First-principles data

CsPN2 [C2/c] (temperature: 300) was studied in Boltzmann equation in PET-MAD, on a structure that the potential relaxed and DFT didn't, where its share of the lattice thermal conductivity that is tunnelling between modes at 300 K by the Boltzmann equation in a learned potential equals 2 %, its share of the heat-carrying phonons' scattering that is by four-phonon collisions at 300 K by the Boltzmann equation in a learned potential equals 20 % and its free path beyond which half of the heat is carried at 300 K by the Boltzmann equation in a learned potential equals 23.8 nm.